First-principles data

Within ωB97M-V/SMD//B3LYP-D4, the third transition state in the aqueous cleavage of the Ti-O bond of TiF3-OTi(OH)3 (a cluster model of TiO2) by H3PO4 (3 further explicit waters, etchant at 1 mol/L, a path on which the metal first binds the new group; at this point: Ti-O breaks) is found to have a Ti-O Wiberg bond order (bond to the leaving group) of 0.04, an intrinsic atomic orbital charge on the central Ti of 1.66 e and an intrinsic atomic orbital charge on the leaving O of -0.75 e. Within ωB97M-V/SMD//B3LYP-D4, the first transition state in the aqueous cleavage of the Ti-O bond of Ti(OH)3-OTi(OH)3 (a cluster model of TiO2) by H2PO4⁻ (3 further explicit waters, etchant at 1 mol/L, a path on which the metal first binds the new group; at this point: Ti-O forms) is found to have a Ti-O Wiberg bond order (bond to the leaving group) of 0.88, an intrinsic atomic orbital charge on the central Ti of 1.49 e, an intrinsic atomic orbital charge on the leaving O of -0.77 e and a Ti-O Wiberg bond order (forming bond) of 0.07. the third transition state in the aqueous cleavage of the Ti-O bond of Ti(OH)2F-OTi(OH)3 (a cluster model of TiO2) by HF with H3O⁺ (3 further explicit waters, etchant at 1 mol/L, its parts already together, a path on which the metal first binds the new group; at this point: Ti-O breaks) was studied in ωB97M-V/SMD//B3LYP-D4, where its Ti-O Wiberg bond order (bond to the leaving group) equals 0.03, its intrinsic atomic orbital charge on the central Ti equals 1.62 e and its intrinsic atomic orbital charge on the leaving O equals -0.74 e. the first intermediate in the aqueous cleavage of the Ti-O bond of Ti(OH)3-OSi(OH)3 (a cluster model of a silicate of Ti) by H3PO4 (3 further explicit waters, etchant at 1 mol/L, a path on which the metal first binds the new group; at this point: with the bond whole and a new group other than water on the metal) was studied in ωB97M-V/SMD//B3LYP-D4, where its Ti-O Wiberg bond order (bond to the leaving group) equals 0.98, its intrinsic atomic orbital charge on the central Ti equals 1.53 e and its intrinsic atomic orbital charge on the leaving O equals -0.85 e.